First-principles data

the SiFI₂ adsorbate on the Ni/Si-terminated NiSi(111) facet was studied in rev-vdW-DF2 (remark: this method missed its lab check), where its formation energy (against HF(g), SiH4(g), HI(g) and H2(g)) equals -4.01 eV. Ru(101̄5) with adsorbed CCHCCCH(C)O was studied in rev-vdW-DF2 (remark: this method missed its lab check), where its formation energy (against CH4(g), H2O(g) and H2(g)) equals 6.64 eV. adsorbed Al(CH₃CH(CH₂)CH₃)I on Al₃Ta(110) with Al termination was studied in rev-vdW-DF2 (remark: this method missed its lab check), where its formation energy (against Al(s), CH4(g), HI(g) and H2(g)) equals 0.29 eV. Within DFT-HSE06, N on O's site in amorphous InGaZnO4 of low density (5.24 g/cm³) (at an O site originally bonded to Zn at 1.86 Å, Zn at 1.89 Å, In at 2.05 Å, Fermi level at the conduction band minimum, against ½N2 and ½O2) (remark: a learned potential made the glass; not checked against measurements, and a related check on crystals missed; one site in one model) is found to have a formation energy (charge +1) of 5.72 eV and a formation energy (charge -1) of 3.72 eV. H_i near the Al₂O₃/GaN(0001) interface (0.6 Å into the amorphous Al2O3 from interface 1, the Ga face, (0001), of GaN against Al2O3, bonded to 1 O at charge +1, bonded to 1 Al at charge -1, Fermi level at the VBM of GaN, against H2 molecules) was studied in DFT-HSE06 (remark: one site in one model; its depth differs with its charge; not checked against measurements), where its formation energy (charge +1) equals -2.19 eV and its formation energy (charge -1) equals 3.80 eV. Within optB88-vdW//rev-vdW-DF2, Mo(CH3C(CH2)(CH3)N)((CH3)3CN) adsorbed on Mo(321) (remark: the same calculation in rev-vdW-DF2 missed its lab check) is found to have a formation energy (against Mo(s), CH4(g), NH3(g) and H2(g)) of 1.71 eV. Within r2SCAN+rVV10//rev-vdW-DF2, N(CH₃)₂ adsorbed at the Ru/Si-terminated (110) face of CsCl-type RuSi (remark: the same calculation in rev-vdW-DF2 missed its lab check) is found to have a formation energy (against CH4(g), NH3(g) and H2(g)) of 1.71 eV. Within DFT-r2SCAN, N-vacancy defect near the interface between Si₄O₅N₂ and Si(001) (depth 0.4 Å in a-Si₄O₅N₂ from interface 1, site with 3 Si bonds, Fermi level at the Si valence-band maximum, referenced to N₂ molecules) (remark: one site in one model; the defect moves or rebonds away from this site; not checked against measurements) is found to have a formation energy (charge +1) of 3.28 eV. CH₂C(C)CHCHC/ScSi(010) (Sc/Si-terminated, axis convention c < a < b) was studied in optB88-vdW//rev-vdW-DF2 (remark: the same calculation in rev-vdW-DF2 missed its lab check), where its formation energy (against CH4(g) and H2(g)) equals 6.54 eV. Within r2SCAN+rVV10//rev-vdW-DF2, the Al(N(CH₃)₂)Cl adspecies on (110)-oriented NiAl ending in a mixed Al/Ni layer (remark: the same calculation in rev-vdW-DF2 missed its lab check) is found to have a formation energy (against Al(s), CH4(g), NH3(g), HCl(g) and H2(g)) of -1.35 eV. O-site Cl in amorphous In-Ga mixed oxide ([In]:[Ga] = 3:1) (at an O site with original In–O bond lengths of 2.06, 2.07 and 2.10 Å, E_F at the CBM, referenced to ½Cl₂ and ½O₂) was studied in DFT-HSE06 (remark: a learned potential made the glass; not checked against measurements; one site in one model), where its formation energy (charge +1) equals 1.36 eV. Within rev-vdW-DF2, Rh(211) with adsorbed CCHCHCCHCHC (remark: this method missed its lab check) is found to have a formation energy (against CH4(g) and H2(g)) of 5.87 eV. Within optB88-vdW//rev-vdW-DF2, Ta(HCl)N_ad on N-term. ε-TaN(101̄1) (remark: the same calculation in rev-vdW-DF2 missed its lab check; some starts fell apart, so it may be short-lived) is found to have a formation energy (against Ta(s), HCl(g), NH3(g) and H2(g)) of -1.16 eV. CoH(PF₃)₃ adsorbed on the (100) face of CoSi terminated by both cobalt and silicon and already bearing 15.4 silicon adatoms per square nanometer (slab area 1.56 × 10⁻¹⁴ cm² per cell) was studied in RPBE//rev-vdW-DF2 (remark: the same calculation in rev-vdW-DF2 missed its lab check on clean surfaces; the layer is metastable), where its formation energy (against Co(s), HF(g), PH3(g) and H2(g)) equals -4.30 eV and its change in adsorption energy from the clean surface (positive if weaker) equals 0.37 eV. an interstitial N₂ in amorphous InGaZnO_x (In:Ga:Zn = 2:2:1) (at a void-edge site hosting molecular N₂ at q = 0, neither N coordinated to a metal, E_F = E_C, N₂ gas reference) was studied in DFT-HSE06 (remark: a learned potential made the glass; not checked against measurements; without dispersion; one site in one model), where its formation energy (charge 0) equals 1.49 eV. Within HISS, interstitial O in amorphous In-Zn oxide (In:Zn = 1:3) (at a site where it rests at charge 0 as a peroxide ion, with O bonded to Zn at 2.07 Å, In at 2.28 Å, In at 2.41 Å, and O bonded to Zn at 2.05 Å, Zn at 2.10 Å, In at 2.22 Å, Fermi level at the conduction band minimum, against ½O2) (remark: a learned potential made the glass; not checked against measurements, and a related check on crystals missed; one site in one model) is found to have a formation energy (charge -2) of -1.71 eV. Within optB88-vdW//rev-vdW-DF2, Ni(111) with adsorbed CH₃N(C)CH₂CN(CH)CH₃ (remark: the same calculation in rev-vdW-DF2 missed its lab check) is found to have a formation energy (against CH4(g), NH3(g) and H2(g)) of 6.82 eV. Cl on O's site in amorphous In-Ga-Zn oxide (In:Ga:Zn = 1:1:2) (mean over 3 sites with 2 In + 2 Zn around the defect's anion, Fermi level at the conduction band minimum, against ½Cl2 and ½O2) was studied in DFT-HSE06 (remark: a learned potential made the glass; not checked against measurements), where its formation energy (charge +1) equals 1.47 eV. Cl on O's site in amorphous In-Zn oxide (In:Zn = 5:1) (at an O site originally bonded to Zn at 2.04 Å, In at 2.27 Å, In at 2.32 Å, In at 2.43 Å, In at 2.53 Å, Fermi level at the conduction band minimum, against ½Cl2 and ½O2) was studied in DFT-HSE06 (remark: a learned potential made the glass; not checked against measurements; one site in one model), where its formation energy (charge +1) equals 0.97 eV and its formation energy (charge -1) equals 3.26 eV. O_i in amorphous In₂O₃ (at a site where it rests at charge 0 as a peroxide ion, with O bonded to In at 2.21 Å, In at 2.45 Å, In at 2.57 Å, and O bonded to In at 2.18 Å, In at 2.23 Å, Fermi level at the conduction band minimum, against ½O2) was studied in DFT-r2SCAN (remark: a learned potential made the glass; not checked against measurements, and a related check on crystals missed; one site in one model), where its formation energy (charge 0) equals 0.12 eV and its formation energy (charge -2) equals -0.65 eV. HCO adspecies on the Si-terminated (011) surface of IrSi (cell axes b < a < c) was studied in RPBE//rev-vdW-DF2 (remark: the same calculation in rev-vdW-DF2 missed its lab check), where its formation energy (against CH4(g), H2O(g) and H2(g)) equals 1.57 eV. CH₂OH on the Al-terminated (100) surface of RuAl was studied in RPBE//rev-vdW-DF2 (remark: the same calculation in rev-vdW-DF2 missed its lab check), where its formation energy (against CH4(g), H2O(g) and H2(g)) equals 1.12 eV. Within r2SCAN+rVV10//rev-vdW-DF2, the CH₂CCH adsorbate on the Al/Sc-terminated Al₃Sc(111) facet (remark: the same calculation in rev-vdW-DF2 missed its lab check) is found to have a formation energy (against CH4(g) and H2(g)) of 3.69 eV. Within DD-PBE0, N_O in amorphous In-Ga-Zn-O (In:Ga:Zn = 5:1:6) (in place of an O atom that was bonded to Zn at 1.90 and 1.93 Å and In at 2.09 Å, Fermi level at the bottom of the conduction band, with 1/2 N₂ and 1/2 O₂ as references) (remark: a learned potential made the glass; not checked against measurements, and a related check on crystals missed; a single hole may be bound too weakly; one site in one model) is found to have a formation energy (charge 0) of 4.58 eV.